Simulation summary

ordered Hf0.5Zr0.5O2 [Cmmm], Li_{Hf} by r2SCAN (remark: this charge state isn't settled) → lithium Bader net charge at a total defect charge of 0 0.91 e, lithium Bader net charge at a total defect charge of -3 0.92 e
cubic ordered AlSb0.125As0.875 [F-43m], Li_{i}, atomically ordered alloy by r2SCAN → lithium Bader net charge at a total defect charge of +1 0.86 e